Simulation summary

| Crystal | Space group | Theory | Result |
|---|---|---|---|
| Na2LiGaAs2 | Cmce | r²SCAN | hole mass (along c) 0.42 m_e; hole mass (along a) 0.44 m_e; hole mass (along b) 2.3 m_e |
| Al1 F6 Li2 Na1 | R3, #146 | r²SCAN | hole mass (in the ab plane) 39 m_e; hole mass (along c) 21 m_e |
| hexagonal dysprosium sesquioxide | - | r²SCAN | hole mass (in the ab plane) 1.8 m_e; hole mass (along c) 0.72 m_e |
| Tl2CeCl6 | P21/c | r2SCAN+rVV10 | hole mass (at 4° from the normal to the ab plane) 0.99 m_e; hole mass (at 4° from a) 2.0 m_e; hole mass (along b) 4.2 m_e |
| Mo1 N3 Y1 | P21/m, #11 | r²SCAN | hole mass (at 9° from c) 0.45 m_e; hole mass (along b) 1.2 m_e; hole mass (at 9° from the normal to the bc plane) 5.2 m_e |
| Mg2 O8 Os1 Pu1 | Cmmm, #65 | r²SCAN | hole mass (along c) 1.3 m_e; hole mass (along b) 7.9 m_e; hole mass (along a) 8.5 m_e |
| Bi1 O8 P2 Y1 | I-4m2, #119 | r²SCAN | hole mass (in the ab plane) 0.66 m_e; hole mass (along c) 11 m_e |
| CsNa2Li4B7O14 | P-1 | r²SCAN | hole mass (at 3° from the normal to the bc plane) 8.9 m_e; hole mass (at 15° from b) 28 m_e; hole mass (at 20° from the normal to the ab plane) 36 m_e |
| C5H13NO7 | P21, #4 | r2SCAN+rVV10 | hole mass (at 8° from c) 2.0 m_e; hole mass (along b) 6.5 m_e; hole mass (at 8° from the normal to the bc plane) 22 m_e |
| NaPbErCl6 | P-31c | r2SCAN+rVV10 | hole mass (in the ab plane) 0.82 m_e; hole mass (along c) 0.81 m_e |
| SiO2 (silicon(IV) oxide) | C2/c, #15 | r²SCAN | hole mass (at 14° from the normal to the bc plane) 3.5 m_e; hole mass (along b) 9.3 m_e; hole mass (at 14° from c) 14 m_e |
| Ac1 F1 Se1 | P63/mmc, #194 | r²SCAN | hole mass (in the ab plane) 1.2 m_e; hole mass (along c) 0.57 m_e |
| H1 K2 S4 Sb1 Zn1 | P-1, #2 | r²SCAN | hole mass (at 8° from [011]) 1.5 m_e; hole mass (at 6° from the normal to the bc plane) 3.5 m_e; hole mass (at 18° from [01−1]) 10 m_e |
| Rb2LiAg3F12 | R-3 | r²SCAN | hole mass (in the ab plane) 3.9 m_e; hole mass (along c) 15 m_e |
| NiMoO4 | P21/c | r2SCAN+U | hole mass (along b) 8.5 m_e; hole mass (at 10° from c) 12 m_e; hole mass (at 10° from the normal to the bc plane) 20 m_e |
| Cl7 Hg2 K3 | I4/mmm, #139 | r2SCAN+rVV10 | hole mass (in the ab plane) 0.84 m_e |
| CaB2S4 | Cc | r²SCAN | hole mass (along [101]) 1.1 m_e; hole mass (along b) 2.0 m_e; hole mass (at 3° from [10−1]) 4.5 m_e |
| Dion–Jacobson layered perovskite RbBiNb2O7 | - | r²SCAN | hole mass (along b) 5.5 m_e; hole mass (along c) 5.8 m_e |
| Cl5 K2 Rb1 Tl2 | Immm, #71 | r2SCAN+rVV10 | hole mass (along b) 0.40 m_e; hole mass (along a) 1.9 m_e |
| ε-zinc dihydroxide | - | r²SCAN | hole mass (along b) 2.4 m_e; hole mass (along c) 3.2 m_e; hole mass (along a) 7.7 m_e |
| C10H10Cl2N2 | P-1, #2 | r2SCAN+rVV10 | hole mass (at 4° from [110]) 4.7 m_e; hole mass (at 2° from [101]) 12 m_e; hole mass (at 12° from [1−1−1]) 24 m_e |
| K2TlVSe4 | I-42m | r2SCAN+rVV10 | hole mass (in the ab plane) 1.5 m_e; hole mass (along c) 0.82 m_e |
| Ag2 Co1 I4 | I-42m, #121 | r2SCAN+U+rVV10 | hole mass (in the ab plane) 1.4 m_e; hole mass (along c) 4.9 m_e |
| CdSeO3 (cadmium selenite) | P21/c, #14 | r²SCAN | hole mass (at 18° from c) 3.2 m_e; hole mass (at 18° from the normal to the bc plane) 5.0 m_e; hole mass (along b) 8.0 m_e |